First-principles data

## Ge5Si3 [#156], neutral Si monovacancy (V_{Si}) (site 1 of 3), 32-atom supercell
RPBE results
computed energy gap between occupied and unoccupied states: 0.000 eV

## Al7SnSe6S2 [P3m1], close pair
rVV10 results
computed energy gap between occupied and unoccupied states: 0.059 eV

## WMo3Se5Te3 [P3m1], neutral H interstitial, 36-atom cell
rev-vdW-DF2 results
computed energy gap between occupied and unoccupied states: 0.000 eV

## PbSiC2 [R3m], Bi substituting for Pb, under -1% of biaxial strain in the (0001) plane (on the ordered crystal's own axes), 25% Bi
vdW-DF-cx results
computed energy gap between occupied and unoccupied states: 0.000 eV